{"compound": "a-HfO₂ (6.7 OH/nm²)", "system": "reaction O-[C3H9Si]* + ZrCl4 → O-ZrCl3* + [C3H9Si]Cl at a full inhibitor layer of (dimethylamino)trimethylsilane (bound by SiMe3(NMe2) + H* → SiC3H9* + C2H7N; 2.5 per nm²), simulation cell cross-section 1.19 nm²", "method": "HSE06-D3(BJ)//r²SCAN+rVV10", "remark": "not checked against measurements; one patch of a glass that a learned potential made", "transition-state energy relative to the separated reactants [eV]": -0.19, "ETS − EIS, with the adsorbed state as initial state (IS) [eV]": 1.29, "reaction energy to the adsorbed products, relative to the separated reactants [eV]": -1.53, "overall energy change of reaction from isolated reactants to isolated products [eV]": -1.14}
{"compound": "clean Cu(100)", "system": "reaction MoCl5 → MoCl4* + Cl*, at a gas pressure of 10 Pa, in a 1.01 nm² simulation cell", "method": "transition-state theory on optB88-vdW//r²SCAN+rVV10", "remark": "r2SCAN+rVV10 missed its lab check on sticking probabilities; the product can fall back, so it assumes a further step that takes 1 s; the saddle may be that of another motion", "log10 of the site-normalised net rate (s⁻¹) at 150 °C, parallel reactions not considered": 3.1, "log10 of the site-normalised net rate (s⁻¹) at 250 °C, parallel reactions not considered": 2.6, "log10 of the site-normalised net rate (s⁻¹) at 350 °C, parallel reactions not considered": 2.3, "log10 of the site-normalised net rate (s⁻¹) at 450 °C, parallel reactions not considered": 2.0}
{"compound": "a-SiO₂ (4.1 OH/nm²)", "system": "HfCl4 adsorbed on a full inhibitor layer of benzoic acid (bound by PhCOOH + OH* → C7H5O2* + H2O; 3.4 per nm²), simulation cell cross-section 1.45 nm²", "method": "rev-vdW-DF2//r²SCAN+rVV10", "remark": "not checked against measurements; one patch of a glass that a learned potential made; the slab has a lower form", "non-dissociative adsorption energy (negative if bound) [eV]": -0.77}
{"compound": "clean W(110)", "system": "dicarbonyl(methylcyclopentadienyl)(nitrosyl)molybdenum adsorbed on a full inhibitor layer of aniline (bound by aniline → C6H6N* + ½ H2; 2.7 per nm²), less one molecule per cell,, simulation cell cross-section 1.48 nm²", "method": "transition-state theory on rev-vdW-DF2//r²SCAN+rVV10", "remark": "not checked against measurements; with estimated vibrations", "log10 of the molecular desorption rate constant in s⁻¹ at 150 °C": 11.0}
{"compound": "Ge(100)-(2×1), with one H on each dimer atom", "system": "reaction Ge-H* + MoO2Cl2 → Ge-Cl* + MoHO2Cl, 1.28 nm² cell", "method": "r²SCAN+rVV10", "product-state length of the newly formed Ge–Cl bond [Å]": 2.19}
{"compound": "bare TiN(100)", "system": "RuO4 adsorbed on a full inhibitor layer of hexanethiol (bound by HexSH → C6H13S* + ½ H2; 5.6 per nm²), 1.78 nm² cell", "method": "transition-state theory on optB88-vdW//r²SCAN+rVV10", "remark": "not checked against measurements; with estimated vibrations", "Arrhenius activation energy Ea,des for desorption of the intact molecule, T = 250 °C [eV]": 0.48, "log10 of the molecular desorption rate constant in s⁻¹ at 150 °C": 9.7, "log10 of the molecular desorption rate constant in s⁻¹ at 250 °C": 10.8, "log10 of the molecular desorption rate constant in s⁻¹ at 350 °C": 11.5}
{"compound": "clean Ru(0001)", "system": "tris(tert-butoxy)(hydroxy)silane adsorbed on a full inhibitor layer of aniline (bound by aniline → C6H6N* + ½ H2; 1.9 per nm²), simulation cell cross-section 1.57 nm²", "method": "r²SCAN+rVV10", "shortest oxygen–hydrogen distance, from the molecule to an inhibitor [Å]": 2.25, "shortest hydrogen–nitrogen distance, from the molecule to an inhibitor [Å]": 1.74, "height of the precursor Si atom above the topmost heavy atom of the undisturbed layer [Å]": 2.5, "net Bader charge of the adsorbed molecule [e]": -0.08}